Simulation summary

According to r2SCAN-D4//ωB97X-D3(BJ), the gas-phase dissociation AlMe2(O2CH) → AlMe2 + O2CH (remark: not checked against measurements) has a bond dissociation energy at 0 K of 5.66 eV.

At the DFT-r2SCAN level, diffusion of the S_{O}-V_{O} complex in monoclinic HfO₂ (space group P2₁/c, No. 14) (path: the lowest for long-range travel within one plane, charge +2) (remark: a rival form or path lies close; not checked against measurements) shows a migration barrier at a hydrostatic volume change of -1.5% of 2.540 eV, a migration barrier at a hydrostatic volume change of +1.5% of 2.418 eV, a migration barrier at -2% biaxial strain in the (001) plane of 2.483 eV, a migration barrier at +2% biaxial strain in the (001) plane of 2.445 eV, a migration barrier at -1% strain under uniaxial stress along [100] of 2.446 eV and a migration barrier at +1% strain under uniaxial stress along [100] of 2.531 eV.

According to r2SCAN+rVV10, the reaction RuO4 → RuO3* + O* at a full inhibitor layer of acetylacetone (enol) (bound by Hacac → C5H7O2* + ½ H2; 2.7 per nm²), less one molecule per cell, on Cu(111) (clean surface) (1.48 nm² cell) has a reacting Ru-O distance at the transition state of 2.63 Å, a reacting Ru-Cu distance at the transition state of 2.59 Å and a reacting O-Cu distance at the transition state of 1.88 Å.

According to DFT-r2SCAN, B migration by the vacancy mechanism in 4H-SiC (space group P63mc) (path: the lowest for long-range travel within one plane, on Si's site, paired with a vacancy of Si, charge -2) (remark: a rival form or path lies close; the pair may not be bound; the supercell may bias an open shell's anisotropy; not checked against measurements) has a migration barrier at a hydrostatic volume change of -1.5% of 3.451 eV, a migration barrier at a hydrostatic volume change of +1.5% of 3.464 eV, a migration barrier at -2% biaxial strain in the (001) plane of 3.316 eV, a migration barrier at +2% biaxial strain in the (001) plane of 3.548 eV, a migration barrier at -1% strain under uniaxial stress along [100] in the most favourable orientation of 3.354 eV and a migration barrier at +1% strain under uniaxial stress along [100] in the most favourable orientation of 3.452 eV.

At the DFT-r2SCAN level, normal Zn-O bond near the interface of a-Al₂O₃ on a-InGa₃Zn₂O₈ (1.6 Å into the amorphous InGa3Zn2O8 from interface 1, total charge 0, reaction: Zn-O + H2O → Zn-OH + H-O) (remark: one path at one site in one model; the bonds that change differ from those named; only H's modes are counted; not checked against measurements) shows a zero-point correction to the forward barrier (with hydrogen) of -0.109 eV, a zero-point correction to the forward barrier (with deuterium) of -0.077 eV, a zero-point correction to the reverse barrier (with hydrogen) of -0.137 eV, a zero-point correction to the reverse barrier (with deuterium) of -0.097 eV, a zero-point correction to the reaction energy (with hydrogen) of 0.028 eV and a zero-point correction to the reaction energy (with deuterium) of 0.020 eV.

According to r2SCAN with half a core hole, an O atom (neighbours In at 2.09 Å (which has 5 O), In at 2.09 Å (6 O), In at 2.11 Å (5 O)) in a-In₂O₃ (defect-free, quenched sample 1, 1 eV broadening, energy scale calibrated to ZnO's measured peak) (remark: not checked against measurements; a learned potential made the glass) has a peak cross-section of the O K-edge absorption (1st of 3 peaks) of 1.03 Mb, a peak cross-section of the O K-edge absorption (2nd of 3 peaks) of 0.91 Mb and a peak cross-section of the O K-edge absorption (3rd of 3 peaks) of 0.92 Mb.

At the DFT-PBEsol level, perovskite SrTiO3 ((001) film clamped to the lattice of SrMoO3, space group Ima2, pseudocubic axes a ≤ b) (remark: not checked against measurements) shows a lattice constant a of 3.951 Å, a lattice constant b of 3.951 Å, a lattice constant c of 3.844 Å, a volume per formula unit of 60.02 Å³ and a mean bond angle at the anions that join octahedra of 168.6 degrees.

According to DFT-r2SCAN, SrPt₂Cd₄ (space group P4₂/mnm, No. 136) (r2SCAN structure) has a mean Fermi velocity of 8.98 ×10⁵ m/s.

According to LAK on r2SCAN geometries, an O atom (bonded to 3 Ga at 1.82 to 1.92 Å) in amorphous In-Ga mixed oxide with a molar In-to-Ga ratio of 1:5 (defect-free, quenched sample 1) (remark: such values missed their lab check; a learned potential made the glass) has a quadrupole coupling C_Q of ¹⁷O of 5.15 MHz.

According to DFT-PBEsol, Re on a lattice site in Ta (space group Im3̄m, No. 229) (remark: this method missed its lab check) has a relaxation volume of -4.0 Å³, a slope of the formation energy with tensile biaxial strain in the (110) plane of 49 meV/% and a slope of the formation energy with tensile strain under uniaxial stress along [100] of 13 meV/%.

At the r2SCAN+rVV10 in VASP level, BuNH2 adsorbed on Ru(0001), with a quarter layer of O in hcp hollows (2×2) (coverage 0.99 per nm², intact) (remark: not checked against measurements) shows an adsorption energy (negative if bound) of -1.98 eV.

According to r2SCAN+rVV10, beryllium- and hafnium-codoped wurtzite AlN, with 4.17% and 4.17% of cation sites occupied, respectively (stress-free, one quasi-random Al44Be2Hf2N48 cell) has a mean Born effective charge of N (perpendicular to c) of -2.55 e and a mean Born effective charge of N (along c) of -2.72 e.

According to DFT-HSE06, a substitutional Pb impurity at the Si site in alpha-quartz SiO₂ (space group P3₂21, No. 154) (in its lowest form at each charge) (remark: the supercell may bias an open shell's anisotropy; not checked against measurements) has a change in formation energy at a hydrostatic volume change of -1.5% (charge -1, Fermi level at the valence band top) of 92 meV, a change in formation energy at a hydrostatic volume change of +1.5% (charge -1, Fermi level at the valence band top) of -89 meV, a change in formation energy at -2% biaxial strain in the (001) plane (charge -1, Fermi level at the valence band top) of 221 meV, a change in formation energy at -1% strain under uniaxial stress along [100] in the most favourable orientation (charge -1, Fermi level at the valence band top) of 4 meV and a change in formation energy at +1% strain under uniaxial stress along [100] in the most favourable orientation (charge -1, Fermi level at the valence band top) of -101 meV.

At the r2SCAN-D4//ωB97X-D3(BJ) level, the gas-phase ion-pair formation e⁻ + Ir(MeCp)(C2H4)2 → Ir(C2H4)2⁺ + MeCp⁻ + e⁻ (remark: not checked against measurements; a ground state's spin is unsure) shows a thermochemical threshold energy at 0 K of 9.51 eV.

According to r2SCAN+rVV10, fluorine-terminated rutile SnO₂(110) (terminal F: 4.7 nm⁻², bridging F: 4.7 nm⁻²) after O → 2 F substitution at 3.1 sites/nm² (1.29 nm² cell) (remark: a rebuilt layer, which a real surface needn't reach; from a provisional projection; sensitive to the slab's thickness) has a mean F-Sn ICOHP (added F bonded to 2 Sn, with at least one of those over 0.6 Å above it) of -3.80 eV and a mean F-Sn bond order ICOBI (added F bonded to 2 Sn, with at least one of those over 0.6 Å above it) of 0.33.

At the optB88-vdW//rev-vdW-DF2 level, SiH2OC(CH3)(CHC(CH3)(O)) adsorbed on Si-terminated MnP-type RhSi(011) (axes b < a < c) (remark: the same calculation in rev-vdW-DF2 missed its lab check) shows a formation energy (against CH4(g), H2O(g), SiH4(g) and H2(g)) of 1.84 eV.

At the r2SCAN ΔSCF on r2SCAN+rVV10 geometries level, a C atom (bonded to O and Mo; one of 3 alike) of intact adsorbed Mo(CO)6 on bare Mo(110) slab (coverage 0.89 per nm²) (remark: not checked against measurements; partly dissociated, with a bond stretched by over 18%) shows a core-level C 1s binding-energy shift (relative to C bonded to O and Mo in gaseous hexacarbonylmolybdenum, after adding the adsorbate-free surface's work function) of -2.73 eV, an initial-state part of the C 1s shift (relative to C bonded to O and Mo in gaseous hexacarbonylmolybdenum, after adding the adsorbate-free surface's work function) of -0.20 eV and a final-state (screening) part of the C 1s shift (relative to C bonded to O and Mo in gaseous hexacarbonylmolybdenum, after adding the adsorbate-free surface's work function) of -2.53 eV.

At the PBE0-D3(BJ) level, gaseous ZrCl4 shows a dipole moment of 0.00 D, a HOMO energy of -9.71 eV, a calculated HOMO-LUMO gap of 7.02 eV, a zero-point energy of 13.0 kJ/mol and a standard entropy at 298 K of 363 J/(mol K).

At the transition-state theory on RPBE//r2SCAN+rVV10 level, the reaction AsH3(g) → AsH2* + H* (dissociative adsorption) at the two atoms of one dimer (bare Ge and bare Ge) on biaxially strained (−3.0%) clean Ge(001)-(2×1) (2.41 nm² cell) (remark: r2SCAN+rVV10 missed its lab check on barriers) shows a log10 of the rate of crossing the barrier in s⁻¹ (from the gas at 1 Torr, per free site, 300 °C) of -3.1, a log10 of the rate of crossing the barrier in s⁻¹ (from the gas at 1 Torr, per free site, 400 °C) of -2.3 and a log10 of the rate of crossing the barrier in s⁻¹ (from the gas at 1 Torr, per free site, 500 °C) of -1.7.

According to r2SCAN+rVV10, the reaction O-H* + HfCl4 → O-HfCl3* + HCl at a full inhibitor layer of acetic acid (bound by AcOH + OH* → C2H3O2* + H2O; 5.7 per nm²), less one molecule per cell, on Co native oxide surface model: wurtzite CoO(0001), 5.7 OH/nm², all bridging (1.40 nm² cell) (remark: not checked against measurements) has a reaction energy (from the separated reactants to the separated products) of -0.58 eV.

According to DFT (LDA), an antiparallel bilayer of GaS in AbbA BaaB stacking (sites lettered from the bottom, anions in capitals) (remark: not checked against measurements) has an interlayer spacing between the facing atomic planes of 3.058 Å, an interlayer shear mode of rigid layers of 15.9 cm-1 and an interlayer breathing mode of rigid layers of 30.5 cm-1.

According to r2SCAN-D4//ωB97X-D3(BJ), the loss of H⁻ from CoH₂Cl on gas-phase electron attachment to leave neutral CoHCl (remark: not checked against measurements; a ground state's spin is unsure; a species has a lower, rearranged form) has a thermochemical threshold energy at 0 K of 0.48 eV.

At the r2SCAN+rVV10 level, a Si dangling bond (backed by three Si) near the interface of HfO2/SiO2 on Si(001) (0.6 Å into the Si from interface 4, the lower (001) face of Si against SiO2, total charge 0, reaction: Si• + HF → Si-F + H) (remark: one path at one site in one model; the released atom ends up bonded, not free; not checked against measurements) shows an energy of the transition state relative to the neutral dangling bond alone and HF in the gas of 0.95 eV, an energy of the final state relative to the neutral dangling bond alone and HF in the gas of -0.41 eV and a reaction energy from separated reactants to separated products of 0.42 eV.

At the harmonic transition-state theory on optB88-vdW//rev-vdW-DF2 level, loss of one F atom from adsorbed SiF₃ to the surface, forming SiF₂* and F*, on Si-terminated MoSi₂(112) in the tetragonal phase (remark: the same calculation in rev-vdW-DF2 missed its lab check on barriers) shows a log10 of the forward rate constant in s⁻¹ (200 °C) of 7.4, a log10 of the forward rate constant in s⁻¹ (300 °C) of 8.2, a log10 of the forward rate constant in s⁻¹ (400 °C) of 8.8 and a log10 of the backward rate constant in s⁻¹ (300 °C, per site at unit coverages) of 9.0.